Q: What does r2SCAN+rVV10//rev-vdW-DF2 give for Cl–H bond cleavage (HCl* → Cl* + H*) on the O-covered (14.5 atoms/nm²) Si termination of tetragonal MoSi$_{2}$(112) (in-plane cell area 1.24 nm²) (remark: the same calculation in rev-vdW-DF2 missed its lab check on clean surfaces' barriers; the layer has a lower arrangement that the search missed; the surface itself rearranges; the layer rearranges into a higher form than its reference, and a lower one may exist; may include a further rebuilding of the surface)?
A: The E$_{a}$,app (from the gas-phase reactant) is 0.38 eV and the change in transition-state energy from the clean surface, with both energies relative to the gas is 0.43 eV.

Q: What does rev-vdW-DF2 give for SiH$_{3}$OC(CH$_{3}$)(CHC(CH$_{3}$)(O))(ads) → SiH$_{2}$OC(CH$_{3}$)(CHC(CH$_{3}$)(O))(ads) + H(ads) on CoSi$_{2}$(110) (Co/Si-terminated) (remark: this method missed its lab check; it probably has a faster way to split)?
A: The E$_{a}$,app (from the gas-phase reactant) is -1.56 eV.

Q: What does rev-vdW-DF2 give for the reaction Cu(dmap)2* → Cu(dmap)* + dmap* on Al-terminated θ-CuAl2(001) precovered with 3.8 CH3 per nm² (1.83 nm² cell, dmap: 1-dimethylamino-2-propoxide) (remark: this method missed its lab check on clean surfaces' barriers; the saddle has no imaginary mode on a rigid slab; the surface itself rearranges; the layer rearranges into a higher form than its reference, and a lower one may exist; the search may have missed a lower arrangement of the layer)?
A: The E$_{a}$,app (from the gas-phase reactant) is -4.54 eV.

Task: estimate the RPBE//rev-vdW-DF2 result for SiH$_{2}$I$_{2}$* → SiH$_{2}$I* + I* on Cu(111) (remark: it probably has a faster way to split).
Answer: E$_{a}$,app (from the gas-phase reactant) -0.69 eV

Q: What does rev-vdW-DF2 give for Rh(CH$_{2}$CHCH$_{2}$)$_{3}$* dissociation to Rh(CH$_{2}$CHCH$_{2}$)$_{2}$(CH$_{2}$CHCH)* + H* on NH/Rh(111) with 3.8 NH species/nm² (in-plane cell area 1.57 nm²) (remark: this method missed its lab check on clean surfaces' barriers; any barrier to entering the layer is left out)?
A: The E$_{a}$,app (from the gas-phase reactant) is -0.17 eV.

Task: estimate the RPBE//rev-vdW-DF2 result for the reaction Mo(PhEt)2* → Mo(cyclo[C(CHCH3)CHCHCHCHCH])(PhEt)* + H* on Mo(110) precovered with 1.1 PhEt per nm² (1.75 nm² cell, PhEt: ethylbenzene) (remark: any barrier to entering the layer is left out).
Answer: E$_{a}$,app (from the gas-phase reactant) 1.41 eV

Task: estimate the RPBE//rev-vdW-DF2 result for the reaction SiCl2I2* → SiCl2I* + I* on Si-terminated ZrSi2(021) (axes c < a < b) (remark: the saddle is mainly another motion than the bond's breaking; the top lies below the separated reactants or products).
Answer: E$_{a}$,app (from the gas-phase reactant) 0.30 eV

Q: What does RPBE//rev-vdW-DF2 give for the conversion of the adsorbed aluminum complex Al(acac)Cl₂ to AlCl₂* and acac* on IrAl(110) terminated by a plane of aluminum and iridium atoms (acac: acetylacetonate)?
A: The E$_{a}$,app (from the gas-phase reactant) is 0.93 eV.

Task: estimate the RPBE//rev-vdW-DF2 result for the reaction RuCp2* → Ru(cyclo[CCHCHCHCH])(Cp)* + H* on Al-terminated RuAl(100) precovered with 22.3 Ru per nm² (1.61 nm² cell) (remark: the barrier may be far too high, as the path may not begin at the reactant's lowest pose; the program warned about an electronic state; the search may have missed a lower arrangement of the layer).
Answer: E$_{a}$,app (from the gas-phase reactant) -1.78 eV

Task: estimate the rev-vdW-DF2 result for the loss of one H atom from adsorbed SiH(CH$_{3}$)$_{3}$ to the Ir(111) surface, leaving Si(CH$_{3}$)$_{3}$* and H*, at a fluorine precoverage of 11.6 atoms per nm² (in-plane cell area 1.03 nm²) (remark: this method missed its lab check on clean surfaces' barriers; any barrier to entering the layer is left out).
Answer: E$_{a}$,app (from the gas-phase reactant) -2.15 eV

Q: What does rev-vdW-DF2 give for the reaction SiH2Cl2* → SiH2Cl* + Cl* on Co/Si-terminated CoSi(100) precovered with 8.5 Cl per nm² (in-plane cell area 1.17 nm²) (remark: this method missed its lab check on clean surfaces' barriers; the layer rearranges into a higher form than its reference, and a lower one may exist)?
A: The E$_{a}$,app (from the gas-phase reactant) is 2.34 eV.

Task: estimate the r2SCAN+rVV10//rev-vdW-DF2 result for the dissociation of Si$_{3}$H$_{8}$* into SiH$_{3}$SiH$_{2}$SiH$_{2}$* and H* on the Si-terminated TiSi(210) surface (lattice parameters b < c < a) (remark: the same calculation in rev-vdW-DF2 missed its lab check; it probably has a faster way to split).
Answer: E$_{a}$,app (from the gas-phase reactant) -2.27 eV

Q: What does rev-vdW-DF2 give for the reaction Co(tmeda)Cl2* → CoCl2* + tmeda* on Co(0001) (tmeda: tetramethylethylenediamine) (remark: this method missed its lab check; a lower path, on which other bonds change too, may exist; the barrier may be far too high, as the path may not begin at the reactant's lowest pose; it probably has a faster way to split; only an estimate, as no saddle converged)?
A: The E$_{a}$,app (from the gas-phase reactant) is -1.37 eV.

Q: What does RPBE//rev-vdW-DF2 give for *SiH$_{2}$Cl$_{2}$ → *SiHCl$_{2}$ + *H on NiSi$_{2}$(111) (Si-terminated)?
A: The E$_{a}$,app (from the gas-phase reactant) is 0.78 eV.

Q: What does RPBE//rev-vdW-DF2 give for the reaction CoCp2* → Co(cyclo[CCHCHCHCH])(Cp)* + H* on Al/Co-terminated CoAl(110)?
A: The E$_{a}$,app (from the gas-phase reactant) is 0.20 eV.

Q: What does RPBE//rev-vdW-DF2 give for the reaction SiH3OC(CH3)(CHC(CH3)(O))* → acac* + SiH3* on Ni(111) (acac: acetylacetonate) (remark: the path may rise further; it probably has a faster way to split; only an estimate, as no saddle converged)?
A: The E$_{a}$,app (from the gas-phase reactant) is 0.70 eV.

Q: What does RPBE//rev-vdW-DF2 give for the reaction Ru(acac)3* → Ru(CH3C(O)CHC(CH2)O)(acac)2* + H* on Ru(0001) precovered with 12.6 Si per nm² (1.59 nm² cell, acac: acetylacetonate) (remark: the layer has a lower arrangement that the search missed; the barrier may be far too high, as the path may not begin at the reactant's lowest pose; the surface itself rearranges; the layer rearranges into a lower form than its reference; the search may have missed a lower arrangement of the layer; only an estimate, as no saddle converged)?
A: The E$_{a}$,app (from the gas-phase reactant) is 1.94 eV.

Task: estimate the RPBE//rev-vdW-DF2 result for the reaction Rh(acac)3* → Rh(acac)2* + acac* on Al/Rh-terminated RhAl(110) (acac: acetylacetonate) (remark: DFT didn't follow the whole path).
Answer: E$_{a}$,app (from the gas-phase reactant) 2.53 eV

Q: What does RPBE//rev-vdW-DF2 give for the reaction HBr* → Br* + H* on Si-terminated C54-TiSi2(111) precovered with 18.4 Si per nm² (in-plane cell area 1.36 nm²) (remark: the surface itself rearranges; the layer rearranges into a lower form than its reference; the layer is metastable; a lower path, on which other bonds change too, may exist)?
A: The E$_{a}$,app (from the gas-phase reactant) is 0.01 eV.

Q: What does rev-vdW-DF2 give for the bond scission step C$_{2}$H$_{4}$* → CH$_{2}$CH* + H* on the Al/Sc-terminated (111) facet of Al$_{3}$Sc at an initial coverage of 13.8 N* per nm² (in-plane cell area 1.16 nm²) (remark: this method missed its lab check on clean surfaces' barriers; the layer has a lower arrangement that the search missed; the barrier may be too high, as the path starts above the reactants' lowest state; the surface itself rearranges; counts from the reactant's rearranged layer; the top may be too high, as its layer is in a higher form than the reactant's; the layer is metastable)?
A: The E$_{a}$,app (from the gas-phase reactant) is 0.46 eV and the change in transition-state energy from the clean surface, with both energies relative to the gas is 0.44 eV.

Q: What does RPBE//rev-vdW-DF2 give for *CH$_{3}$NH$_{2}$ → *CH$_{2}$NH$_{2}$ + *H on NbSi$_{2}$(10$\bar{1}$2) (Si-terminated)?
A: The E$_{a}$,app (from the gas-phase reactant) is 1.17 eV.

Task: estimate the RPBE//rev-vdW-DF2 result for the reaction SiHCl3* → SiHCl2* + Cl* on Si-terminated MnP-type RhSi(011) (axes b < a < c) (remark: the path may rise further; only an estimate, as no saddle converged).
Answer: E$_{a}$,app (from the gas-phase reactant) 0.51 eV

Q: What does RPBE//rev-vdW-DF2 give for the splitting of SiCl$_{3}$OH* into SiCl$_{3}$* and OH* on the Mo$_{3}$Si(110) surface with silicon as the outermost layer (remark: the barrier may be too low, as DFT didn't follow the whole path; DFT didn't follow the whole path)?
A: The E$_{a}$,app (from the gas-phase reactant) is 0.86 eV.

Q: What does rev-vdW-DF2 give for the decomposition of adsorbed SiCl$_{3}$N(C(CH$_{3}$)(NCH(CH$_{3}$)$_{2}$))(CH(CH$_{3}$)$_{2}$) to adsorbed SiCl$_{2}$N(C(CH$_{3}$)(NCH(CH$_{3}$)$_{2}$))(CH(CH$_{3}$)$_{2}$) and an adsorbed chlorine atom on the Ni/Si-terminated (111) surface of NiSi (remark: this method missed its lab check)?
A: The E$_{a}$,app (from the gas-phase reactant) is -0.48 eV.